First-principles data

* hexagonal V2CrB6 (space group P6/mmm): DFT-PBEsol mean atomic volume 8 Å³/atom
* tetragonal SrSc4Ni5 (space group P4/mmm), (110) surface, t_film = 9.0 Å: r²SCAN+rVV10 electronic DOS in a window of about ±0.2 eV centered on the Fermi energy 0.647 states/eV per atom